Computed values

- MgZn7SSe7 in Cm, neutral Zn vacancy (site 4 of 5), 32-atom cell: HSE06 hybrid DFT (remark: doubtful: a hybrid seldom loses a moment, so this one has probably kept a false state from its start) computed widest gap in the density of states around E_F 2.538 eV, computed electronic gap between occupied and empty levels 0.000 eV, net spin magnetic moment per cell 0.000 Bohr magnetons, largest atomic spin magnetic moment 0.000 Bohr magnetons
- monoclinic indium(III) chloride in C2/m: PET-OMat-S+D3(BJ) (machine-learned potential) volume per atom 26.8 Å^3/atom
- Co₂PtSi₂, slab model of the (100) surface, about 13 Å thick (on the ordered crystal's own axes): DFT (PBEsol) D(E) averaged from about 0.2 eV below to about 0.2 eV above E_F 0.745 states/eV per atom
- monoclinic GaPt₂Zr₂(100) surface in C2/c, 4.4 Å film: HSE06 hybrid DFT work function 3.52 eV
- tetragonal LiNbO₁₂Sr₄Ta₂ in I4/mmm: MACE-MPA-0 (machine-learned potential) volume per atom 13.5 Å^3/atom
- tetragonal ordered Ta₀.₃₇₅Nb₀.₆₂₅ in P4/mmm, neutral tantalum monovacancy (site 2 of 2), 32-atom cell, Nb-rich: MACE-MPA-0 (machine-learned potential) E_f 2.61 eV
- hexagonal ordered MoS₀.₅Te₁.₅ in P-6m2: vdW-DF computed electronic gap between occupied and empty levels 0.000 eV
- rhombohedral ordered Hf₀.₅Ti₀.₅C in R3m, manganese dopant on a titanium site (site 1 of 4), 25% Mn: DFT (PBEsol) D(E) averaged from about 0.4 eV below to about 0.4 eV above E_F 0.232 states/eV per atom, spin polarization P close to the Fermi level 2.94 %, net spin magnetic moment per cell 2.455 Bohr magnetons, largest atomic spin magnetic moment 2.259 Bohr magnetons
- monoclinic Ge₄Si₅Sn₃ in Pm, lead dopant on a silicon site (site 3 of 5), 1 in 10: HSE06 hybrid DFT (remark: doubtful: it includes the strain energy of another functional's geometry) energy of substitution 0.73 eV
- monoclinic Cl₂HfTe₂(110) surface in C2/m, 10.7 Å film: MS-PBEl (remark: doubtful) D(E) averaged from about 0.2 eV below to about 0.2 eV above E_F 0.300 states/eV per atom
- CoPtGe2 in P21/m, Au substituting for Co, 1 in 8: SevenNet-l3i5 (machine-learned potential) energy of substitution 0.89 eV
- 2H-silver aluminate, selenium dopant on an aluminum site, 1 in 8: r2SCAN meta-GGA cell length a 2.906 Å, c-axis lattice parameter 12.55 Å, average bond length at the dopant site (6 nearest neighbors) 2.033 Å, volume change per atom 4.285 %
- Sc2Cu2Zn3 in C2/m, Al substituting for Zn (12-fold site), 1 in 12: DFT (PBEsol) energy of substitution -0.21 eV
- BaTiRhP2 in I-4m2, neutral Ti-on-Rh antisite, 25-atom cell, from the pure elements: r2SCAN meta-GGA E_f 0.09 eV
- cubic Cl₆KV in F-43m, neutral chlorine monovacancy, 32-atom cell, from the pure elements: r²SCAN+rVV10 E_f 0.53 eV
- orthorhombic AsCdPSn in I2₁2₁2₁: HSE06 hybrid DFT volume per atom 26.9 Å^3/atom
- trigonal IrNaS₂(10-10) surface in P-3m1, 15.7 Å film: HSE06 hybrid DFT ionization potential 5.11 eV
- orthorhombic CoNi₄Pd₂Pt₂ in Imm2: r²SCAN+rVV10 (remark: doubtful: it includes the strain energy of another functional's geometry) energy of mixing ΔE_mix (reference states: CoPt₄Ni₄ and CoPd₄Ni₄, both in space group I4/mmm) -7.005 meV/atom
- orthorhombic CaCu₂In in Pmma: HSE12s D(E) averaged from about 0.4 eV below to about 0.4 eV above E_F 0.311 states/eV per atom
- orthorhombic ordered Ga₀.₇₅Al₀.₂₅P₀.₅Sb₀.₅ in Cmm2, neutral aluminum monovacancy, 32-atom cell: HSE06 hybrid DFT computed electronic gap between occupied and empty levels 0.000 eV
- monoclinic CuMg₃Sr in P2₁/m, neutral strontium monovacancy, 60-atom cell: HSE06 hybrid DFT D(E) averaged from about 0.4 eV below to about 0.4 eV above E_F 0.462 states/eV per atom
- zircon-type yttrium chromate(V): DFT (PBEsol) D(E) averaged from about 0.4 eV below to about 0.4 eV above E_F 0.419 states/eV per atom, spin polarization P close to the Fermi level 92.87 %, largest atomic spin magnetic moment 0.894 Bohr magnetons
- trigonal As₂CaNi₂Y in P-3m1, neutral calcium monovacancy, 24-atom cell: PBEsol+DMFT largest lasting magnetic moment of any d shell in the paramagnetic regime 0.135 Bohr magnetons, maximum equal-time d-shell moment 0.976 Bohr magnetons
- PtCu6 in R-3m: PET-MAD-S 1.6 (machine-learned potential) (remark: without LO-TO splitting) ω_max(Γ) 230 1/cm